Calculated properties

An In atom (bonded to 5 O; to 6 O without the defect; 2.38 Å from the defect) at an O vacancy (charge 0; the missing O was bonded to 3 In; nearest metals In at 2.0 Å, Zn at 2.2 Å, In at 2.4 Å, In at 2.5 Å and In at 2.9 Å) in amorphous In-Ga-Zn oxide (In:Ga:Zn = 5:1:3) was studied in r²SCAN (remark: such values missed their lab check, which had only other elements; a learned potential made the glass; the structure isn't a minimum in HSE06; it may ionize in a larger cell), where its quadrupole coupling C_Q of ¹¹⁵In equals 249 MHz and its field-gradient asymmetry η equals 0.37.
An In atom (bonded to 5 O; to 6 O without the defect; 2.28 Å from the defect) at an O vacancy (charge +2; the missing O was bonded to 1 In, 1 Ga and 1 Zn; nearest metals Ga at 2.1 Å, Zn at 2.1 Å, In at 2.3 Å, In at 3.7 Å and In at 3.8 Å) in amorphous 2:1:1 indium-gallium-zinc oxide was studied in LAK on r²SCAN geometries (remark: such values missed their lab check, which had only other elements; a learned potential made the glass), where its quadrupole coupling C_Q of ¹¹⁵In equals 328 MHz.
An In atom (bonded to 5 O and 1 H; to 5 O without the defect; 1.80 Å from the defect) at interstitial H (charge -1; as H on metal; nearest metals Zn at 1.7 Å, In at 1.8 Å, Zn at 2.9 Å, Ga at 3.2 Å and In at 3.4 Å) in a-InGaZnO₄ (cooling rate 270 K/ps) was studied in r²SCAN (remark: such values missed their lab check, which had only other elements; a learned potential made the glass; usually not the lowest form at this charge; includes a lasting rearrangement of the glass; the sign means little, as η is near 1), where its quadrupole coupling C_Q of ¹¹⁵In equals 287 MHz and its field-gradient asymmetry η equals 0.97.
Within LAK on r²SCAN geometries, an In atom (bonded to 6 O; 2.63 Å from the defect) at interstitial H (charge +1; as a hydroxyl; nearest metals Ga at 2.4 Å, Ga at 2.5 Å, In at 2.5 Å, In at 2.6 Å and Ga at 3.1 Å) in a-In-Ga-O (cation ratio In:Ga = 1:1) (remark: such values missed their lab check, which had only other elements; a learned potential made the glass) is found to have a quadrupole coupling C_Q of ¹¹⁵In of -247 MHz.
An In atom (bonded to 5 O at 2.06 to 2.25 Å) in amorphous In-Ga-Zn oxide (In:Ga:Zn = 4:1:1) (defect-free, quenched sample 2) was studied in r²SCAN (remark: such values missed their lab check, which had only other elements; a learned potential made the glass), where its quadrupole coupling C_Q of ¹¹⁵In equals -81 MHz and its field-gradient asymmetry η equals 0.09.
Within LAK on r²SCAN geometries, an In atom (bonded to 6 O; 3.39 Å from the defect) at an O vacancy holding one H (charge -1; as H on metal; the missing O was bonded to 3 In; nearest metals In at 1.4 Å, In at 1.9 Å, In at 2.3 Å, In at 3.1 Å and In at 3.8 Å) in amorphous In₂O₃ (a-In₂O₃) (remark: such values missed their lab check, which had only other elements; a learned potential made the glass; metals trap two of the electrons, and in HSE06 such forms are almost never as stable as charge +1) is found to have a quadrupole coupling C_Q of ¹¹⁵In of 271 MHz.
An In atom (bonded to 5 O; 2.86 Å from the defect) at an O vacancy (charge 0; the missing O was bonded to 2 In and 2 Ga; nearest metals In at 1.9 Å, Ga at 2.2 Å, In at 2.3 Å, Ga at 2.4 Å and In at 2.9 Å) in amorphous 3:2:1 indium-gallium-zinc oxide was studied in r²SCAN (remark: such values missed their lab check, which had only other elements; a learned potential made the glass), where its quadrupole coupling C_Q of ¹¹⁵In equals 87 MHz and its field-gradient asymmetry η equals 0.35.
An In atom (bonded to 6 O; 2.97 Å from the defect) at interstitial H (charge -1; as H on metal; nearest metals In at 1.8 Å, In at 2.0 Å, Ga at 2.8 Å, In at 3.0 Å and Ga at 3.1 Å) in amorphous In-Ga oxide (In:Ga = 3:1) was studied in r²SCAN (remark: such values missed their lab check, which had only other elements; a learned potential made the glass; usually not the lowest form at this charge), where its quadrupole coupling C_Q of ¹¹⁵In equals 202 MHz and its field-gradient asymmetry η equals 0.60.